{"formula": "gas-phase dissociative attachment (e + Nb(NH2)5 → NH2⁻ + Nb(NH2)4)", "xc": "CCSD(T)//ωB97X-D3(BJ)", "remark": "not checked against measurements", "minimum energy thermochemically required for the reaction at 0 K [eV]": 2.14}